First-principles data

formula & space group & system & method & remark & highest zone-center phonon frequency [cm⁻¹] \\
\hline
NaSr$_{2}$LaSe$_{4}$ (sodium strontium lanthanum selenide) & P2/m & using the NaSr$_{2}$LaS$_{4}$ cell parameters & HSE06 & without LO-TO splitting & 209 \\
TiPdCoGa intermetallic & F$\bar{4}$3m & - & PBEsol & without LO-TO splitting & 234 \\